DFT results

Within TASK on r²SCAN geometries, aluminum-doped cubic ZnS (space group F-43m), 1.56% Zn-site substitution, 4.0×10²⁰ cm⁻³ (periodically repeated neutral dopants, lattice constants fixed at the undoped r2SCAN values, no SOC) (remark: not checked against measurements) is found to have a number of free electrons per dopant of 1.

Within LAK on r²SCAN geometries, InGaZnO₄ (space group R3m) doped with 1.4×10²¹ cm⁻³ Lu on 11.1% of the Zn sites (non-SOC calculation, crystal with distinct Ga and Zn layers, ordered array of charge-neutral dopants, undoped lattice constants from r2SCAN) (remark: not checked against measurements) is found to have a number of free electrons per dopant of 1.